Computed values

We ran TASK on oxygen vacancy with 2 incorporated hydrogen atoms near the interface of amorphous Al2O3 on amorphous In3GaZn2O8 (z = 0.4 Å into amorphous Al2O3, with z = 0 at interface 2) (remark: one site in one model; shallow levels aren't counted; the passivant doesn't stay bonded at the defect; the defect moves or rebonds away from this site; includes a wider rearrangement of the stack; its depth differs with its charge) and found that its equilibrium charge state for EF = E_VBM of a-In3GaZn2O8 is 4 e and its stable charge state with the Fermi level at the conduction band minimum of a-In3GaZn2O8 is 2 e.
We ran hybrid DFT (HSE06) on aluminum on the indium site near the interface of a-HfO2 on a-In3GaZn2O8 (z = 3.3 Å into amorphous In3GaZn2O8, with z = 0 at interface 1) (remark: one site in one model; shallow levels aren't counted; includes a wider rearrangement of the stack) and found that its equilibrium charge state for EF = E_VBM of a-In3GaZn2O8 is 2 e and its stable charge state with the Fermi level at the conduction band minimum of a-In3GaZn2O8 is 0.00 e.